DFT results

ordered PtS0.75Se1.25 [Pm, #6], 2D slab, 1-layer-thick film | HSE06+D3 | cleaving energy 0.34 J/m²
W3MoS4Te4 [Cm], sheet, 2 layers | optB88-vdW | cleaving energy 0.35 J/m²
ordered PdSe0.5S1.5 [Pc, #7], 2D slab, 3 monolayers | rVV10 | cleaving energy 0.55 J/m²
NbSe2Cl2 [P-1, #2], 2D slab, 1-layer-thick film | r2SCAN+D3(BJ)-ATM | cleaving energy 0.21 J/m²
zirconium titanium tin selenide Zr2TiSn2Se10 [C2/m, #12], 2D slab, 1-layer-thick film | r2SCAN+D3(BJ) | cleaving energy 0.33 J/m²
SbSe2 [C2/m, #12], 2D slab, 1-layer-thick film | PET-OMat-S+D3(BJ) (machine-learned potential) | cleaving energy 0.48 J/m²
Co3NiO8 [R-3m], sheet, 2 layers | r2SCAN+rVV10 | cleaving energy 0.41 J/m²
InAlS3 [C2/m], sheet, 2 layers | rVV10 | cleaving energy 0.34 J/m²
SrMgBiI [R-3m], sheet, 2 layers | HSE06+D3 | cleaving energy 0.12 J/m²
iron niobium sulfide FeNb2S6 [C2/m, #12], 2D slab, 2 monolayers | r2SCAN+rVV10 | cleaving energy 0.37 J/m²
PdPS [Pbcn, #60], 2D slab, 1-layer-thick film | PET-MAD-S 1.6+D3(BJ) (machine-learned potential) | cleaving energy 0.50 J/m²
TaHfSe2Te2 [P2/m, #10], 2D slab, 2 monolayers | r2SCAN+D3(BJ) | cleaving energy 0.43 J/m²